Simulation summary

Formula & Symmetry & System & expt. & Method & ΔH$_f$ [eV per atom] \\
\hline
ZnO & - & - & formation enthalpy = -348.3 kJ/mol (zincite, 298 K) & HSE & -1.54 \\
MgB$_2$C$_2$ & Pbcn, orthorhombic & - & - & GGA-PBE & -0.13 \\
Ta$_2$W & I4/mmm, tetragonal & without spin polarization & - & r²SCAN & -0.08 \\
SrCaMo2O6 & Pmc21 & - & - & r²SCAN & -2.61 \\
BiCmBr$_6$ & R3, rhombohedral & - & - & r²SCAN+rVV10 & -1.41 \\
YZn$_3$N$_3$ & P6$_3$/mmc, hexagonal & - & - & HSE & -0.52 \\
K$_2$TiBr$_6$ & P2$_1$/c, monoclinic & - & K2TiBr6 (phase not stated): formation enthalpy = -1493 kJ/mol & GGA-PBE & -1.48 \\
Pd$_3$AuS$_4$ & P4$_2$/m, tetragonal & - & - & r²SCAN & -0.35 \\
YPt$_2$In & P6$_3$/mmc, hexagonal & - & - & r²SCAN & -1.07 \\
LaOsIrSi$_2$ & P4/nmm, tetragonal & - & - & r²SCAN & -0.94 \\
PbCl$_4$ & C2/c, monoclinic & - & - & GGA-PBE & -0.67 \\
SrZrO$_3$ & Imma, orthorhombic & - & SrZrO3 (Pnma): formation enthalpy = -1767.3 kJ/mol (298 K) & r²SCAN+U & -3.68 \\
LiMn$_4$As$_3$ & I$\bar{4}$m2, tetragonal & - & - & r²SCAN & -0.49 \\
BiO$_2$ & P2/c, monoclinic & - & - & r²SCAN & -1.07 \\
TaNbReB & Cmcm, orthorhombic & - & - & r²SCAN & -0.59 \\
layered perovskite LiLaTiO$_4$ & - & - & - & HSE & -3.18 \\